Compound, Symmetry, Case, Functional, Remark, Result
wurtzite GaN, P63mc, "Sc on Ga's site next to a vacancy of N, net spin 1 μB at charge +2 and 0 μB at charge +1", hybrid DFT (HSE06), such values missed their lab check, emission width at 0 K (electron capture at charge +2) 0.40 eV
β-Ga2O3, C2/m, "substitutional N on the O site (NO), 4-fold Ga-coordinated O site, mean distance 2.01 Å, total magnetic moment 1 μB for q = 0 and 0 μB for q = -1, metastable configuration for q = 0", DD-r²SCAN, such values missed their lab check, emission width at 0 K (electron capture at charge 0) 0.59 eV
monoclinic HfO2, -, "Ag interstitial (Ag_i), total magnetic moment 1 μB for q = 0 and 0 μB for q = -1", hybrid DFT (HSE06), one charge is never the lowest (negative U); one vibration describes it poorly; the host also self-traps holes; such values missed their lab check, emission width at 0 K (hole capture at charge -1) 0.47 eV
diamond cubic Si, -, "Hf interstitial (Hf_i), total magnetic moment 2 μB for q = +2 and 3 μB for q = +1", HISS, the spin is unsure; such values missed their lab check, emission width at 0 K (electron capture at charge +2) 0.11 eV; emission width at 0 K (hole capture at charge +1) 0.12 eV
beta-Si3N4, P63/m, "Ge on Si's site next to a vacancy of N, on the N site with 3 Si neighbours at a mean 1.73 Å, net spin 0 μB at charge +1 and 1 μB at charge 0, in a metastable form at charge +1", hybrid DFT (HSE06), such values missed their lab check, emission width at 0 K (electron capture at charge +1) 0.55 eV; emission width at 0 K (hole capture at charge 0) 0.55 eV
zinc-blende AsGa, F-43m, "As-on-Ga antisite defect (AsGa), total magnetic moment 1 μB for q = +1 and 0 μB for q = 0", DFT (r2SCAN), this level is far from its measurements; such values missed their lab check, emission width at 0 K (electron capture at charge +1) 0.11 eV; emission width at 0 K (hole capture at charge 0) 0.11 eV
alpha-Al2O3, R-3c, "Co interstitial (Co_i), total magnetic moment 2 μB for q = +3 and 3 μB for q = +2, metastable configuration at q = +3", DD-r²SCAN, a lower electronic state was found; such values missed their lab check, emission width at 0 K (electron capture at charge +3) 0.88 eV
4H-SiC, P63mc, "B on Si's site next to a vacancy of C, on the hexagonal site of C and the quasi-cubic site of Si, net spin 0 μB at charge +1 and 1 μB at charge 0, in a metastable form at charge +1", DFT (r2SCAN), such values missed their lab check, emission width at 0 K (electron capture at charge +1) 0.33 eV; emission width at 0 K (hole capture at charge 0) 0.38 eV
HfO4Zr, Pc, "substitutional Cu on the Hf site (CuHf), total magnetic moment 1 μB for q = -2 and 0 μB for q = -3", DD-r²SCAN, the host also self-traps holes; such values missed their lab check, emission width at 0 K (hole capture at charge -3) 0.51 eV
alpha-quartz O2Si, -, "substitutional C on the O site (CO), total magnetic moment 1 μB for q = +1 and 2 μB for q = 0, metastable configuration at q = +1", DD-r²SCAN, one charge is never the lowest (negative U); such values missed their lab check, emission width at 0 K (electron capture at charge +1) 0.69 eV; emission width at 0 K (hole capture at charge 0) 0.65 eV
zinc-blende GeSi, F-43m, "substitutional Rh on the Si site (RhSi), ordered alloy, total magnetic moment 0 μB for q = +1 and 1 μB for q = 0", DD-r²SCAN, the same atoms are lower as another defect; such values missed their lab check, emission width at 0 K (electron capture at charge +1) 0.09 eV; emission width at 0 K (hole capture at charge 0) 0.10 eV
monoclinic ZrO2, P21/c, "Te on O's site, on the O site with 4 Zr neighbours at a mean 2.21 Å, net spin 1 μB at charge +3 and 0 μB at charge +2, in a metastable form at charge +2", HISS, it has rearranged away from the named sites; one charge is never the lowest (negative U); the host also self-traps holes; such values missed their lab check, emission width at 0 K (hole capture at charge +2) 0.50 eV
diamond-cubic Ge, -, "Pt on a lattice site (PtGe), total magnetic moment 1 μB for q = +1 and 0 μB for q = 0", hybrid DFT (HSE06), the spin is unsure; such values missed their lab check, emission width at 0 K (electron capture at charge +1) 0.09 eV
GaInO4Zn, P2/m, "indium–oxygen divacancy (VIn–VO), In and O sites in an ordered cation arrangement, the In site with 6 O neighbours (mean distance 2.19 Å), the O site with 3 In + 1 Zn (mean distance 2.12 Å), net moment of 1 μB in charge state 0 and 0 μB in charge state -1", DD-r²SCAN, such values missed their lab check, emission width at 0 K (electron capture at charge 0) 0.52 eV; emission width at 0 K (hole capture at charge -1) 0.48 eV